Relaxed structures from a DFT study of a Si vacancy near the interface of Hf0.5Zr0.5O2/SiO2 on Si(001)

They can include metastable forms and reference structures, such as a clean host or a free molecule. Learned potentials proposed many of the starting structures, and made any amorphous part.

A periodic cell (H4Hf17O130Si121Zr16, charge -3, net moment 1 μB), relaxed in r2SCAN:
288
Lattice="10.8885 0 0 0 10.8885 0 1.0861 -0.355 38.0228" pbc="T T T"
O 2.9 2.683 0.14
O 8.374 8.077 0.201
Si 4.075 3.811 0.324
Si 9.515 9.236 0.299
Si 1.637 1.691 0.449
Si 2.059 7.015 0.41
Si 7.263 6.937 0.542
Si 4.158 9.347 0.465
Si 7.547 1.77 0.607
Si 9.221 3.548 0.641
Si 0.301 8.113 1.585
Si 2.874 0.006 1.659
Si 8.524 -0.014 1.743
Si 5.71 2.735 1.705
Si 3.075 5.424 1.756
Si 5.688 8.154 1.788
Si 0.149 2.735 1.88
Si 8.374 5.358 1.853
Si 4.317 1.314 3.041
Si 1.609 4.117 3.112
Si 9.869 6.759 3.067
Si 1.588 9.484 3.062
Si 7.089 9.535 3.091
Si 9.827 1.264 3.22
Si 6.962 4.082 3.196
Si 4.388 6.766 3.177
Si 2.97 2.694 4.418
Si 8.462 8.133 4.41
Si 8.388 2.679 4.464
Si 0.324 5.466 4.532
Si 2.97 8.141 4.473
Si 0.298 10.805 4.529
Si 5.666 10.826 4.468
Si 5.685 5.436 4.592
Si 1.652 1.322 5.837
Si 7.022 1.328 5.804
Si 4.263 4.049 5.847
Si 9.78 4.064 5.797
Si 7.098 6.836 5.847
Si 9.798 9.459 5.843
Si 1.725 6.769 5.939
Si 4.368 9.411 5.909
Si 8.395 -0.028 7.134
Si 5.68 2.717 7.146
Si 3.002 -0.042 7.213
Si 0.245 2.707 7.156
Si 8.411 5.418 7.17
Si 0.278 8.115 7.215
Si 3.163 5.463 7.375
Si 5.678 7.969 7.363
Si 4.321 1.399 8.546
Si 9.694 1.387 8.483
Si 1.585 4.122 8.484
Si 6.793 4.299 8.477
Si 7.031 9.537 8.498
Si 9.734 6.81 8.558
Si 1.684 9.422 8.574
Si 4.971 6.167 9.199
Si 11.073 -0.033 9.827
Si 8.234 2.821 9.791
Si 5.687 0.024 9.873
Si 2.946 2.818 9.86
Si 11.108 5.457 9.887
Si 3.157 7.98 9.907
Si 8.339 8.192 9.901
Si 6.717 6.854 10.993
Si 1.518 1.423 11.062
Si 4.303 4.365 11.062
Si 9.612 4.136 11.155
Si 1.564 6.869 11.238
Si 4.309 9.567 11.22
Si 6.98 1.436 11.256
Si 9.672 9.581 11.258
Si 2.902 0.129 12.394
Si 10.996 2.708 12.411
Si 8.157 5.535 12.408
Si 5.584 2.876 12.513
Si 2.919 5.536 12.604
Si 5.668 8.231 12.619
Si 11.054 8.217 12.569
Si 8.288 0.029 12.676
Si 1.462 4.088 13.71
Si 4.234 1.416 13.848
Si 9.587 6.849 13.817
Si 1.616 9.641 13.75
Si 9.743 1.376 13.928
Si 6.938 4.184 13.948
Si 4.216 6.97 14.032
Si 6.965 9.547 14.147
Si 2.579 2.563 15.042
Si 10.811 5.243 14.991
Si 8.642 3.031 15.14
Si 0.524 0.231 15.169
Si 3.256 8.835 15.206
Si 5.048 10.5 15.186
Si 5.81 5.816 15.29
Si 8.19 7.889 15.43
O 1.552 1.422 15.624
O 9.741 4.153 15.666
O 7.011 6.816 15.787
H 0.668 5.943 16.066
O 3.047 3.348 16.4
O 8.074 2.277 16.487
H 5.301 0.06 16.59
O 11.172 10.311 16.592
O 5.103 5.418 16.717
O 2.479 8.72 16.695
O 8.903 8.122 16.919
Si 1.266 9.413 17.538
Si 2.565 3.413 17.936
Si 7.823 2.757 18.005
O 6.436 3.589 17.998
O 1.038 4.008 18.041
O 10.005 5.951 17.998
Si 5.272 4.7 18.136
Si 9.767 7.546 18.169
O 11.206 8.286 18.222
O 9.203 3.497 18.489
O 2.65 1.943 18.586
O 3.78 4.261 18.637
Si 10.477 4.524 18.616
O 1.945 10.295 18.723
O 7.46 1.515 18.953
O 5.877 5.649 19.312
Si 2.061 0.798 19.545
O 8.984 7.783 19.611
O 11.447 1.306 19.927
O 6.644 10.108 19.979
O 10.723 4.758 20.195
Si 7.521 0.576 20.253
O 9.117 0.271 20.439
Si 6.367 5.245 20.807
O 2.936 0.631 20.891
Si 10.366 1.053 21.073
O 7.822 4.599 21.053
Si 9.196 8.034 21.206
Hf 5.993 8.836 21.319
O 5.297 4.191 21.462
O 6.366 6.707 21.531
O 10.398 8.975 21.54
O 7.079 1.244 21.646
O 3.271 5.778 21.715
Zr 9.723 4.505 21.819
O 10.012 2.441 21.904
O 4.141 8.257 21.92
O 7.866 8.629 22.037
O 9.33 6.636 22.078
O 2.865 3.174 22.203
Si 3.914 4.388 22.242
O 1.546 7.687 22.189
O 10.99 0.301 22.37
Si 3.021 7.203 22.42
O 5.42 10.291 22.586
Hf 3.172 1.07 22.814
Zr 0.68 9.247 23.137
O 11.301 4.826 23.159
O 2.563 9.992 23.279
Zr 7.586 6.666 23.37
Hf 6.593 0.878 23.55
O 4.933 1.979 23.567
O 1.593 1.837 23.758
O 3.858 4.615 23.901
O 6.459 5.034 23.867
Hf 10.432 1.576 23.977
O 8.415 1.993 24.021
O 8.855 4.899 23.962
O 3.338 7.224 24.09
O 5.879 7.629 24.098
Hf 1.857 3.852 24.198
Zr 4.43 9.23 24.167
O 11.472 7.864 24.715
O 10.632 -0.224 24.795
Zr 10.435 6.041 24.78
O 8.732 7.486 24.835
O 6.279 10.167 24.905
O 3.755 0.324 25.027
Zr 7.488 3.624 25.075
Hf 5.044 5.949 25.053
O 10.982 3.117 25.283
O 1.402 5.515 25.488
O 6.585 1.699 25.565
Zr 4.491 2.174 25.78
O 2.661 3.084 25.948
O 5.591 4.07 26.031
Hf 2.152 7.362 26.069
O 3.726 8.783 26.083
O 6.713 6.311 26.378
O 3.76 6.074 26.577
O 8.646 9.758 26.596
O 9.8 6.024 26.668
Zr 6.815 -0.215 26.798
Hf 8.311 7.613 26.846
Hf 10.543 10.466 26.84
O 1.449 0.82 26.935
O 1.26 9.141 26.938
O 8.012 3.761 26.972
Zr 3.072 10.547 26.959
O 9.942 1.503 27.105
Hf 0.931 2.757 27.178
O 4.853 0.786 27.429
O 6.536 8.817 27.644
Zr 6.495 4.924 27.945
O 1.872 6.876 28.107
O 9.957 7.934 28.136
O 7.345 1.14 28.254
O 10.409 3.95 28.269
O 2.247 3.772 28.398
Hf 8.902 2.528 28.465
O 4.897 3.671 28.551
Zr 3.358 5.485 28.56
O 8.031 6.18 28.616
Hf 9.964 5.885 28.829
O 5.214 6.417 28.925
O 10.615 10.354 28.948
O 2.783 9.698 28.959
Zr 0.834 8.531 29.058
Zr 5.637 1.86 29.25
O 0.915 1.883 29.461
O 7.307 3.471 29.481
Hf 5.793 8.337 29.469
O 5.443 10.464 29.785
O 3.736 1.483 29.927
O 11.081 6.941 30.22
Hf 2.38 2.958 30.272
O 9.263 1.884 30.367
O 2.909 5.105 30.463
O 7.393 8.185 30.48
Hf 3.618 10.35 30.596
Zr 10.901 0.498 30.677
O 9.561 4.669 30.828
O 4.422 8.451 30.982
O 0.921 9.366 30.994
O 5.857 2.502 31.335
Zr 7.929 3.243 31.493
O 2.003 0.855 31.695
O 1.069 3.673 31.735
Si 10.595 4.493 32.046
Si 7.73 8.409 32.041
O 3.523 3.359 32.154
O 7.105 4.957 32.184
Hf 11.185 7.859 32.236
O 9.192 7.855 32.307
O 9.902 0.124 32.408
O 2.411 7.208 32.359
O 7.49 9.962 32.4
Si 4.856 2.594 32.617
Zr 2.529 5.167 32.565
O 7.809 1.71 32.745
O 11.241 5.805 32.721
O 3.244 9.832 32.794
O 6.531 7.609 32.885
Si 8.423 0.252 33.036
O 4.299 1.112 33.007
Hf 4.081 7.949 33.044
Si 2.786 0.471 33.089
O 4.764 5.951 33.06
O 9.796 3.58 33.164
Si 6.41 5.954 33.216
O 5.457 3.319 33.952
O 11.218 8.707 34.033
O 1.96 0.768 34.41
O 2.47 5.205 34.528
O 7.219 5.838 34.628
O 8.269 0.057 34.655
Si 10.016 3.426 34.826
O 3.441 7.624 34.91
O 11.54 2.865 35.167
O 8.817 2.498 35.346
O 9.29 7.456 35.35
O 3.51 2.537 35.425
O 9.672 4.902 35.374
Si 5.138 2.795 35.485
Si 10.787 8.132 35.473
O 6.224 1.565 35.616
Si 1.988 1.935 35.552
Si 8.523 6.049 35.595
Si 2.48 6.461 35.555
Si 7.835 1.238 35.674
O 11.854 6.969 35.827
O 5.473 3.791 36.729
O 10.852 9.209 36.713
O 1.907 1.239 37.009
O 2.913 5.888 37.008
O 7.921 5.967 37.096
O 8.188 0.784 37.167
H 10.769 3.609 37.322
H 5.89 9.571 37.275
O 4.175 7.851 37.982

A periodic cell (H4Hf17O130Si121Zr16, charge -3, net moment 1 μB), relaxed in r2SCAN:
288
Lattice="10.8885 0 0 0 10.8885 0 1.0861 -0.355 38.0228" pbc="T T T"
O 2.8 2.698 0.145
O 8.253 8.064 0.19
Si 3.996 3.799 0.342
Si 9.399 9.215 0.311
Si 1.549 1.692 0.447
Si 1.931 7.004 0.434
Si 7.14 6.926 0.531
Si 4.031 9.343 0.474
Si 7.452 1.739 0.624
Si 9.116 3.525 0.646
Si 0.146 8.089 1.618
Si 2.762 0.012 1.664
Si 5.61 2.686 1.726
Si 8.243 5.336 1.834
Si 2.993 5.426 1.756
Si 5.572 8.146 1.785
Si 8.409 10.84 1.779
Si 10.938 2.717 1.877
Si 1.459 9.487 3.036
Si 4.214 1.274 3.077
Si 1.512 4.119 3.089
Si 9.656 6.754 3.103
Si 6.954 9.505 3.139
Si 9.734 1.246 3.224
Si 6.875 4.042 3.198
Si 4.292 6.766 3.188
Si 2.879 2.705 4.404
Si 2.854 8.176 4.426
Si 8.3 2.642 4.485
Si 0.168 5.452 4.466
Si 8.222 8.081 4.546
Si 0.186 10.79 4.54
Si 5.526 10.758 4.542
Si 5.612 5.412 4.577
Si 6.923 1.288 5.827
Si 1.555 1.353 5.801
Si 4.185 4.064 5.824
Si 9.702 4.051 5.791
Si 1.545 6.796 5.795
Si 9.649 9.452 5.848
Si 4.217 9.309 5.999
Si 6.796 6.768 6.073
Si 5.622 2.735 7.146
Si 2.925 0.021 7.152
Si 0.224 2.746 7.155
Si 8.381 5.422 7.173
Si 3.099 5.668 7.157
Si 11.09 8.149 7.169
Si 8.242 10.777 7.195
Si 4.969 7.513 7.827
Si 1.667 4.214 8.416
Si 9.689 1.332 8.457
Si 4.319 1.371 8.525
Si 7.01 4.077 8.52
Si 9.739 6.809 8.54
Si 6.828 9.348 8.502
Si 1.571 9.547 8.499
Si 5.695 5.682 9.629
Si 3.201 8.246 9.6
Si 11.074 0.013 9.819
Si 8.387 2.72 9.846
Si 3 2.852 9.796
Si 0.288 5.482 9.842
Si 5.748 0.043 9.864
Si 8.381 8.217 9.875
Si 1.601 1.434 11.03
Si 1.763 6.896 11.047
Si 4.412 4.257 11.118
Si 9.748 4.121 11.158
Si 7.038 6.818 11.194
Si 4.378 9.581 11.167
Si 9.75 9.562 11.246
Si 7.071 1.389 11.273
Si 2.998 0.135 12.369
Si 11.111 2.696 12.409
Si 8.402 5.494 12.55
Si 3.039 5.575 12.526
Si 11.23 8.204 12.475
Si 5.721 2.827 12.566
Si 5.726 8.214 12.584
Si 8.379 -0.009 12.681
Si 1.6 4.098 13.657
Si 1.712 9.647 13.72
Si 4.333 1.389 13.86
Si 9.832 1.365 13.91
Si 9.829 6.859 13.867
Si 7.063 4.156 13.998
Si 4.309 6.964 14.018
Si 7.047 9.514 14.121
Si 2.681 2.566 15.021
Si 10.999 5.221 15.031
Si 0.609 0.228 15.14
Si 8.776 3.011 15.167
Si 3.335 8.829 15.191
Si 5.144 10.469 15.183
Si 5.914 5.811 15.278
Si 8.313 7.885 15.408
O 1.628 1.435 15.575
O 9.902 4.126 15.658
O 7.147 6.787 15.739
H 0.893 5.83 16.132
O 3.098 3.357 16.39
O 8.231 2.246 16.518
H 5.408 0.025 16.586
O 11.263 10.321 16.571
O 5.18 5.468 16.708
O 2.554 8.719 16.678
O 8.976 8.138 16.914
Si 1.344 9.419 17.524
Si 2.634 3.415 17.933
O 6.527 3.613 17.909
Si 7.905 2.769 18.008
O 10.087 5.963 17.98
O 1.112 4.015 18.074
Si 5.354 4.707 18.108
Si 9.839 7.557 18.165
O 11.278 8.3 18.212
O 9.269 3.523 18.513
O 2.71 1.943 18.581
O 3.868 4.252 18.611
Si 10.549 4.546 18.632
O 2.02 10.3 18.711
O 7.486 1.562 18.978
O 5.952 5.631 19.303
Si 2.115 0.801 19.542
O 9.047 7.785 19.601
O 0.607 1.299 19.917
O 6.675 10.13 19.976
O 10.772 4.802 20.209
Si 7.557 0.594 20.258
O 9.155 0.289 20.423
Si 6.397 5.248 20.814
O 2.981 0.639 20.893
Si 10.408 1.062 21.063
O 7.849 4.603 21.077
Si 9.228 8.041 21.201
Hf 6.015 8.854 21.314
O 5.315 4.202 21.462
O 6.383 6.716 21.524
O 10.42 8.992 21.542
O 7.12 1.247 21.659
O 3.291 5.788 21.713
Zr 9.756 4.517 21.823
O 10.05 2.453 21.888
O 4.163 8.268 21.913
O 7.89 8.635 22.019
O 9.356 6.647 22.078
O 2.885 3.183 22.201
Si 3.931 4.397 22.243
O 1.568 7.699 22.185
O 11.024 0.314 22.365
Si 3.042 7.215 22.416
O 5.447 10.299 22.587
Hf 3.192 1.084 22.821
Zr 0.703 9.257 23.138
O 11.322 4.839 23.167
O 2.585 10.002 23.278
Zr 7.605 6.675 23.364
Hf 6.614 0.887 23.559
O 4.955 1.989 23.567
O 1.611 1.851 23.763
O 3.874 4.624 23.901
O 6.476 5.048 23.868
Hf 10.45 1.587 23.97
O 8.434 2.009 24.02
O 8.874 4.91 23.959
O 3.357 7.235 24.087
O 5.897 7.641 24.093
Hf 1.876 3.864 24.209
Zr 4.448 9.242 24.168
O 11.486 7.872 24.713
O 10.64 -0.212 24.79
Zr 10.446 6.052 24.787
O 8.74 7.493 24.837
O 6.288 10.178 24.91
O 3.764 0.339 25.027
Zr 7.504 3.635 25.075
Hf 5.058 5.963 25.053
O 10.991 3.126 25.283
O 1.412 5.524 25.498
O 6.602 1.71 25.569
Zr 4.504 2.187 25.783
O 2.672 3.093 25.957
O 5.603 4.081 26.025
Hf 2.164 7.373 26.074
O 3.735 8.796 26.083
O 6.715 6.325 26.381
O 3.771 6.084 26.577
O 8.65 9.765 26.597
O 9.803 6.032 26.67
Zr 6.821 -0.207 26.807
Hf 8.314 7.622 26.849
Hf 10.547 10.478 26.839
O 1.451 0.831 26.932
O 1.262 9.15 26.938
O 8.016 3.773 26.976
Zr 3.074 10.558 26.959
O 9.94 1.513 27.107
Hf 0.928 2.766 27.183
O 4.854 0.796 27.428
O 6.535 8.828 27.649
Zr 6.493 4.933 27.944
O 1.882 6.89 28.11
O 9.956 7.939 28.14
O 7.341 1.148 28.261
O 10.406 3.959 28.274
O 2.239 3.778 28.402
Hf 8.899 2.536 28.47
O 4.892 3.681 28.539
Zr 3.357 5.487 28.563
O 8.027 6.187 28.616
Hf 9.958 5.89 28.837
O 5.209 6.424 28.928
O 10.611 10.361 28.943
O 2.776 9.713 28.962
Zr 0.83 8.537 29.062
Zr 5.627 1.871 29.252
O 0.896 1.891 29.456
O 7.295 3.476 29.48
Hf 5.772 8.347 29.469
O 5.433 10.479 29.788
O 3.722 1.498 29.922
O 11.076 6.944 30.222
Hf 2.358 2.964 30.277
O 9.251 1.893 30.372
O 2.896 5.11 30.463
O 7.369 8.186 30.476
Hf 3.609 10.365 30.6
Zr 10.883 0.503 30.677
O 9.539 4.68 30.828
O 4.404 8.464 30.986
O 0.893 9.373 30.997
O 5.832 2.514 31.337
Zr 7.908 3.25 31.495
O 1.983 0.865 31.686
O 1.042 3.683 31.737
Si 7.702 8.408 32.038
Si 10.568 4.503 32.051
O 3.493 3.364 32.158
O 7.065 4.963 32.165
Hf 11.155 7.869 32.244
O 9.163 7.848 32.3
O 9.876 0.124 32.403
O 2.379 7.22 32.362
O 7.465 9.961 32.395
Si 4.83 2.602 32.619
Zr 2.503 5.176 32.567
O 7.783 1.709 32.737
O 11.213 5.814 32.727
O 3.212 9.84 32.796
O 6.498 7.611 32.88
Si 8.396 0.252 33.032
O 4.274 1.115 32.999
O 4.724 5.957 33.048
Si 2.758 0.481 33.085
Hf 4.045 7.958 33.053
O 9.756 3.592 33.163
Si 6.369 5.954 33.2
O 5.421 3.324 33.959
O 11.158 8.721 34.04
O 1.917 0.78 34.395
O 2.435 5.209 34.529
O 8.234 0.054 34.65
O 7.17 5.825 34.61
Si 9.97 3.429 34.829
O 3.403 7.619 34.916
O 11.498 2.876 35.16
O 8.777 2.489 35.343
O 9.231 7.449 35.342
O 3.469 2.532 35.423
O 9.616 4.9 35.383
Si 1.941 1.941 35.545
Si 5.097 2.79 35.491
Si 10.722 8.134 35.476
O 6.182 1.559 35.608
Si 8.461 6.044 35.591
Si 2.429 6.463 35.56
Si 7.794 1.23 35.673
O 11.801 6.977 35.811
O 5.424 3.77 36.749
O 10.766 9.196 36.729
O 1.841 1.238 36.995
O 2.827 5.882 37.02
O 7.825 5.961 37.076
O 8.132 0.766 37.166
H 10.664 3.555 37.317
H 5.754 9.549 37.27
O 4.011 7.873 38.014

A periodic cell (H4Hf17O130Si121Zr16, charge -3, net moment 1 μB), relaxed in r2SCAN:
288
Lattice="10.8885 0 0 0 10.8885 0 1.0861 -0.355 38.0228" pbc="T T T"
O 2.874 2.744 0.124
O 8.338 8.124 0.186
Si 4.048 3.876 0.308
Si 9.481 9.281 0.288
Si 1.618 1.747 0.445
Si 2.026 7.074 0.409
Si 7.229 6.982 0.532
Si 4.124 9.407 0.463
Si 7.521 1.819 0.607
Si 9.196 3.597 0.642
Si 0.261 8.164 1.577
Si 8.495 0.03 1.737
Si 2.849 0.075 1.663
Si 5.685 2.809 1.685
Si 3.046 5.482 1.75
Si 8.339 5.407 1.848
Si 5.651 8.2 1.776
Si 0.129 2.785 1.878
Si 4.287 1.419 3.029
Si 1.558 9.537 3.045
Si 1.582 4.179 3.112
Si 9.82 6.816 3.059
Si 7.05 9.583 3.079
Si 9.802 1.309 3.212
Si 6.932 4.134 3.202
Si 4.359 6.814 3.176
Si 5.629 0.026 4.414
Si 2.96 2.796 4.447
Si 8.396 8.164 4.415
Si 0.271 -0.038 4.52
Si 8.364 2.722 4.462
Si 0.276 5.524 4.512
Si 2.938 8.199 4.454
Si 5.657 5.489 4.603
Si 1.621 1.393 5.812
Si 6.992 1.367 5.793
Si 9.749 4.113 5.796
Si 4.356 9.51 5.833
Si 9.742 9.505 5.812
Si 4.229 4.177 5.924
Si 1.675 6.818 5.907
Si 7.005 6.912 5.891
Si 8.361 -0.005 7.134
Si 5.637 2.737 7.138
Si 2.968 0.009 7.156
Si 0.232 2.754 7.158
Si 8.376 5.471 7.162
Si 0.219 8.155 7.166
Si 5.496 8.054 7.337
Si 3.116 5.657 7.441
Si 6.987 9.511 8.438
Si 4.316 1.379 8.529
Si 9.721 1.369 8.461
Si 6.963 4.115 8.498
Si 1.609 4.16 8.461
Si 9.744 6.806 8.543
Si 1.605 9.497 8.498
Si 5.484 5.507 9.715
Si 3.038 8.037 9.696
Si 5.697 -0.005 9.846
Si 11.058 -0.039 9.814
Si 8.331 2.712 9.84
Si 2.938 2.784 9.829
Si 11.107 5.429 9.876
Si 8.331 8.175 9.85
Si 1.556 1.363 11.061
Si 6.909 6.778 11.131
Si 4.324 9.467 11.114
Si 4.328 4.115 11.227
Si 9.675 4.08 11.181
Si 1.616 6.833 11.161
Si 9.692 9.516 11.242
Si 7.013 1.346 11.267
Si 2.961 0.037 12.36
Si 11.053 2.644 12.424
Si 8.291 5.458 12.523
Si 11.11 8.155 12.545
Si 5.659 2.719 12.633
Si 2.958 5.503 12.571
Si 5.662 8.161 12.586
Si 8.324 -0.05 12.677
Si 1.527 4.035 13.697
Si 1.656 9.588 13.737
Si 4.267 1.284 13.894
Si 9.774 1.312 13.922
Si 9.706 6.801 13.887
Si 6.995 4.111 14.007
Si 4.243 6.904 14.026
Si 6.987 9.46 14.122
Si 2.623 2.501 15.042
Si 10.915 5.175 15.037
Si 0.556 0.177 15.156
Si 8.714 2.966 15.173
Si 3.272 8.757 15.21
Si 5.085 10.381 15.216
Si 5.841 5.761 15.297
Si 8.231 7.83 15.434
O 1.561 1.387 15.612
O 9.832 4.078 15.681
O 7.053 6.751 15.78
H 0.802 5.818 16.125
O 3.067 3.3 16.399
O 8.163 2.204 16.522
H 5.361 -0.074 16.619
O 11.207 10.257 16.579
O 5.102 5.41 16.72
O 2.494 8.651 16.699
O 8.911 8.091 16.932
Si 1.29 9.364 17.54
Si 2.595 3.366 17.94
O 6.492 3.591 17.928
Si 7.861 2.733 18.015
O 10.031 5.916 17.987
O 1.073 3.973 18.069
Si 5.303 4.668 18.125
Si 9.782 7.51 18.176
O 11.221 8.25 18.229
O 9.236 3.47 18.516
O 2.671 1.891 18.578
O 3.823 4.199 18.633
Si 10.51 4.5 18.632
O 1.968 10.251 18.721
O 7.438 1.525 18.981
O 5.9 5.608 19.31
Si 2.077 0.756 19.547
O 8.998 7.743 19.615
O 0.575 1.268 19.923
O 6.649 10.095 19.983
O 10.744 4.762 20.206
Si 7.527 0.561 20.261
O 9.125 0.263 20.421
Si 6.375 5.227 20.814
O 2.947 0.602 20.897
Si 10.375 1.036 21.067
O 7.83 4.583 21.066
Si 9.205 8.016 21.207
Hf 5.995 8.825 21.326
O 5.302 4.177 21.47
O 6.368 6.694 21.525
O 10.404 8.964 21.53
O 7.098 1.22 21.661
O 3.275 5.764 21.72
Zr 9.732 4.492 21.824
O 10.023 2.429 21.891
O 4.14 8.246 21.909
O 7.873 8.613 22.032
O 9.34 6.624 22.087
O 2.87 3.16 22.203
Si 3.916 4.374 22.248
O 1.547 7.673 22.19
O 10.986 0.287 22.372
Si 3.023 7.192 22.418
O 5.423 10.28 22.591
Hf 3.175 1.061 22.821
Zr 0.681 9.235 23.135
O 11.303 4.815 23.164
O 2.563 9.979 23.281
Zr 7.589 6.659 23.37
Hf 6.598 0.867 23.561
O 4.942 1.971 23.562
O 1.591 1.828 23.758
O 3.859 4.6 23.907
O 6.459 5.031 23.867
Hf 10.432 1.568 23.976
O 8.417 1.991 24.022
O 8.856 4.893 23.964
O 3.342 7.216 24.088
O 5.879 7.627 24.087
Hf 1.856 3.843 24.206
Zr 4.428 9.224 24.169
O 11.47 7.858 24.715
O 10.628 -0.229 24.797
Zr 10.434 6.037 24.782
O 8.729 7.484 24.834
O 6.27 10.162 24.915
O 3.747 0.326 25.021
Zr 7.488 3.62 25.075
Hf 5.042 5.948 25.052
O 10.981 3.109 25.285
O 1.399 5.51 25.491
O 6.586 1.697 25.568
Zr 4.489 2.18 25.771
O 2.657 3.079 25.958
O 5.59 4.071 26.032
Hf 2.148 7.36 26.072
O 3.72 8.782 26.084
O 6.706 6.319 26.375
O 3.758 6.074 26.577
O 8.636 9.764 26.595
O 9.797 6.028 26.667
Zr 6.806 -0.211 26.807
Hf 8.306 7.619 26.845
Hf 10.534 10.468 26.844
O 1.442 0.821 26.935
O 1.255 9.144 26.934
O 8.009 3.769 26.971
Zr 3.062 10.548 26.953
O 9.933 1.505 27.109
Hf 0.924 2.758 27.187
O 4.837 0.798 27.424
O 6.528 8.822 27.645
Zr 6.489 4.934 27.944
O 1.869 6.882 28.107
O 9.954 7.944 28.129
O 7.332 1.15 28.258
O 10.4 3.957 28.27
O 2.237 3.781 28.401
Hf 8.893 2.535 28.465
O 4.888 3.69 28.553
Zr 3.356 5.49 28.565
O 8.026 6.192 28.612
Hf 9.958 5.893 28.829
O 5.21 6.428 28.926
O 10.606 10.361 28.949
O 2.775 9.709 28.954
Zr 0.83 8.54 29.057
Zr 5.623 1.875 29.248
O 0.904 1.892 29.456
O 7.299 3.484 29.477
Hf 5.781 8.349 29.47
O 5.43 10.479 29.78
O 3.723 1.498 29.926
O 11.073 6.954 30.217
Hf 2.365 2.97 30.277
O 9.255 1.899 30.367
O 2.897 5.118 30.464
O 7.384 8.207 30.476
Hf 3.604 10.365 30.593
Zr 10.889 0.509 30.678
O 9.549 4.689 30.82
O 4.407 8.467 30.978
O 0.914 9.381 30.992
O 5.842 2.522 31.329
Zr 7.916 3.262 31.491
O 1.989 0.875 31.692
O 1.052 3.689 31.734
Si 10.58 4.513 32.041
Si 7.719 8.426 32.038
O 3.505 3.374 32.154
O 7.089 4.977 32.175
Hf 11.174 7.877 32.236
O 9.181 7.87 32.301
O 9.887 0.141 32.408
O 2.397 7.225 32.356
O 7.478 9.977 32.404
Si 4.842 2.612 32.612
Zr 2.515 5.185 32.569
O 7.793 1.726 32.737
O 11.228 5.823 32.719
O 3.229 9.852 32.788
O 6.515 7.626 32.876
Si 8.407 0.271 33.038
O 4.288 1.129 33.003
Hf 4.067 7.968 33.041
Si 2.774 0.491 33.087
O 4.748 5.969 33.057
O 9.772 3.605 33.157
Si 6.394 5.971 33.209
O 5.445 3.344 33.941
O 11.201 8.735 34.025
O 1.945 0.793 34.406
O 2.454 5.236 34.53
O 7.203 5.859 34.619
O 8.247 0.087 34.657
Si 9.996 3.455 34.82
O 3.425 7.654 34.904
O 11.521 2.893 35.154
O 8.795 2.529 35.337
O 9.271 7.485 35.337
O 3.491 2.57 35.409
O 9.655 4.932 35.366
Si 1.969 1.966 35.543
Si 5.117 2.832 35.479
Si 10.765 8.164 35.467
O 6.202 1.602 35.617
Si 8.505 6.077 35.589
Si 2.461 6.495 35.554
Si 7.814 1.272 35.674
O 11.834 7.004 35.821
O 5.446 3.843 36.709
O 10.825 9.247 36.7
O 1.887 1.282 37.004
O 2.896 5.934 37.009
O 7.898 6.002 37.087
O 8.169 0.825 37.168
H 10.742 3.655 37.32
H 5.856 9.627 37.271
O 4.125 7.926 37.98
